trigonal MgCa2BaSi2O8 [P-3]
functional: diffusion Monte Carlo on cohesion (with LDA's fixed nodes)
cohesive energy by diffusion Monte Carlo: 6.04 eV per atom

orthorhombic Sb2Se5 [Fdd2]
functional: diffusion Monte Carlo on cohesion (with LDA's fixed nodes)
cohesive energy by diffusion Monte Carlo: 2.67 eV per atom

monoclinic ZrYF7 [P21]
functional: diffusion Monte Carlo on cohesion (with LDA's fixed nodes)
cohesive energy by diffusion Monte Carlo: 6.119 eV per atom

tetragonal Y2Sr3O6 [I4/mmm]
functional: diffusion Monte Carlo on cohesion (with LDA's fixed nodes)
cohesive energy by diffusion Monte Carlo: 5.93 eV per atom

Y3ScO6 [Ia-3]
functional: diffusion Monte Carlo on cohesion (with LDA's fixed nodes)
cohesive energy by diffusion Monte Carlo: 7.201 eV per atom

monoclinic BaSi7N10 [Pc]
functional: diffusion Monte Carlo on cohesion (with LDA's fixed nodes)
cohesive energy by diffusion Monte Carlo: 5.96 eV per atom

monoclinic Be2Si2As3P [C2]
functional: diffusion Monte Carlo on cohesion (with LDA's fixed nodes)
cohesive energy by diffusion Monte Carlo: 3.85 eV per atom

Mg5Se4S [Immm]
functional: diffusion Monte Carlo on cohesion (with LDA's fixed nodes)
cohesive energy by diffusion Monte Carlo: 3.62 eV per atom

Ca5SeS4 [I4/mmm]
functional: diffusion Monte Carlo on cohesion (with LDA's fixed nodes)
cohesive energy by diffusion Monte Carlo: 4.76 eV per atom

monoclinic SrBaSiO4 [P21/m]
functional: diffusion Monte Carlo on cohesion (with LDA's fixed nodes)
cohesive energy by diffusion Monte Carlo: 6.00 eV per atom

monoclinic RbSi2O5H [C2/m]
functional: diffusion Monte Carlo on cohesion (with LDA's fixed nodes)
cohesive energy by diffusion Monte Carlo: 5.51 eV per atom

monoclinic TeSe3O9 [Cc]
functional: diffusion Monte Carlo on cohesion (with LDA's fixed nodes)
cohesive energy by diffusion Monte Carlo: 3.20 eV per atom

K6SrBr8 [Fm-3m]
functional: diffusion Monte Carlo on cohesion (with LDA's fixed nodes)
cohesive energy by diffusion Monte Carlo: 3.343 eV per atom

tetragonal Ca2Rb3Cl7 [I4/mmm]
functional: diffusion Monte Carlo on cohesion (with LDA's fixed nodes)
cohesive energy by diffusion Monte Carlo: 3.84 eV per atom

monoclinic Ba2SrB2O6 [C2/m]
functional: diffusion Monte Carlo on cohesion (with LDA's fixed nodes)
cohesive energy by diffusion Monte Carlo: 6.16 eV per atom

perovskite CaRbH3
functional: diffusion Monte Carlo on cohesion (with LDA's fixed nodes)
cohesive energy by diffusion Monte Carlo: 2.47 eV per atom

KNa7Al8Si8O32 [P1]
functional: diffusion Monte Carlo on cohesion (with LDA's fixed nodes)
cohesive energy by diffusion Monte Carlo: 5.97 eV per atom

rhombohedral AlScCO [R-3m]
functional: diffusion Monte Carlo on cohesion (with LDA's fixed nodes)
cohesive energy by diffusion Monte Carlo: 6.43 eV per atom

CaB2C2 [I4/mcm]
functional: diffusion Monte Carlo on cohesion (with LDA's fixed nodes)
cohesive energy by diffusion Monte Carlo: 6.23 eV per atom

zinc-blende BP
functional: diffusion Monte Carlo on cohesion (with LDA's fixed nodes)
cohesive energy by diffusion Monte Carlo: 5.19 eV per atom
experiment: cohesive energy 5.04 eV per atom (heats of formation)

Ba2BN2Br [R-3m]
functional: diffusion Monte Carlo on cohesion (with LDA's fixed nodes)
cohesive energy by diffusion Monte Carlo: 5.03 eV per atom

Sr2P2S6 [P21/c]
functional: diffusion Monte Carlo on cohesion (with LDA's fixed nodes)
cohesive energy by diffusion Monte Carlo: 4.10 eV per atom

tetragonal BeMgTe2 [I-42d]
functional: diffusion Monte Carlo on cohesion (with LDA's fixed nodes)
cohesive energy by diffusion Monte Carlo: 3.20 eV per atom

rhombohedral KAsF6 [R-3]
functional: diffusion Monte Carlo on cohesion (with LDA's fixed nodes)
cohesive energy by diffusion Monte Carlo: 3.84 eV per atom